Simulation summary

Hf2Ti2C3N [R3m] / optB88-vdW / electronic density of states near the Fermi level (within about 0.2 eV) 0.181 states/eV per atom
hexagonal RuTaCN [P6<sub>3</sub>mc] / r2SCAN meta-GGA / electronic density of states near the Fermi level (within about 0.2 eV) 0.180 states/eV per atom
AgCuSn [I4/mmm], +2% uniaxial strain along [110] / r2SCAN meta-GGA / electronic density of states near the Fermi level (within about 0.2 eV) 0.315 states/eV per atom / E<sub>strain</sub> 1.709 meV atom⁻¹ / axial stress under uniaxial loading (tensile positive) 1.117 GPa
trigonal Ge<sub>2</sub>SbAuO<sub>5</sub> [P3m1] / DFT-LDA / electronic density of states near the Fermi level (within about 0.2 eV) 0.353 states/eV per atom
rhombohedral Ni<sub>3</sub>Fe [R-3m] / GGA-PBE / electronic density of states near the Fermi level (within about 0.2 eV) 1.181 states/eV per atom / mean carrier speed at the Fermi energy 2.747 10⁵ m/s / spin polarization near the Fermi level -65.41 % / maximum spin magnetic moment on a single atom 2.449 Bohr magnetons [lab value: Fe0.25Ni0.75 (Pm-3m): ordered moment 3.1 μB (single crystal, for Fe, 300 K, atomically ordered, neutron scattering)]
Co2Pd [P-3m1], -3% biaxial strain in the (0001) plane, other dimensions held / GGA-PBE / electronic density of states near the Fermi level (within about 0.2 eV) 0.755 states/eV per atom / mean carrier speed at the Fermi energy 4.195 10⁵ m/s / spin polarization near the Fermi level -53.76 % / maximum spin magnetic moment on a single atom 1.750 Bohr magnetons
cubic Sn<sub>3</sub>SiGe<sub>4</sub> [P-43m] / DFT-LDA (remark: doubtful) / electronic density of states near the Fermi level (within about 0.2 eV) 0.017 states/eV per atom
orthorhombic Si<sub>5</sub>C<sub>4</sub>Ge [Imm2], -2.25% (001) biaxial strain, out-of-plane dimension fixed / DFT-LDA / electronic density of states near the Fermi level (within about 0.2 eV) 0.088 states/eV per atom
monoclinic HfZrSiGe [Pm], -1% (001) biaxial strain / GGA-PBEsol / electronic density of states near the Fermi level (within about 0.2 eV) 0.296 states/eV per atom / E<sub>strain</sub> 2.874 meV atom⁻¹ / average in-plane normal stress (+ tensile, − compressive) -2.544 GPa
trigonal TaWMoS<sub>6</sub> [P3m1], -1.5% (0001) biaxial strain / r2SCAN+D3(BJ) / electronic density of states near the Fermi level (within about 0.2 eV) 0.250 states/eV per atom / E<sub>strain</sub> 7.746 meV atom⁻¹ / average in-plane normal stress (+ tensile, − compressive) -4.649 GPa
tetragonal Au<sub>2</sub>CdSnO<sub>4</sub> [P4mm] / optB88-vdW / electronic density of states near the Fermi level (within about 0.2 eV) 0.253 states/eV per atom
Cu [Fm-3m] / AM05 / electronic density of states near the Fermi level (within about 0.2 eV) 0.302 states/eV per atom
RuNiCu [P3m1] / GGA-PBEsol / electronic density of states near the Fermi level (within about 0.2 eV) 1.141 states/eV per atom / intraband plasma frequency ω<sub>p</sub> (isotropic average) 6.080 eV / basal-plane Drude plasma energy ħω_p 6.468 eV / bare c-axis plasma frequency ω<sub>p</sub>,c 5.220 eV / product of resistivity and electron mean free path, averaged over directions 6.210 10⁻¹⁶ Ω m² / product of resistivity and electron mean free path in the ab plane 5.376 10⁻¹⁶ Ω m²
hexagonal Ru<sub>2</sub>PdPtSi<sub>2</sub> [P-6m2] / SCAN / electronic density of states near the Fermi level (within about 0.2 eV) 0.538 states/eV per atom
hexagonal Ta<sub>2</sub>VN<sub>3</sub> [P-6], -2.25% (0001) biaxial strain / GGA-PBE (remark: doubtful) / electronic density of states near the Fermi level (within about 0.2 eV) 0.186 states/eV per atom
orthorhombic ZrHf<sub>2</sub>NbN<sub>4</sub> [Cmmm], uniaxial [010] strain of -2.4% / GGA-PBEsol / electronic density of states near the Fermi level (within about 0.2 eV) 0.359 states/eV per atom / E<sub>strain</sub> 13.86 meV atom⁻¹ / axial stress under uniaxial loading (tensile positive) -16.89 GPa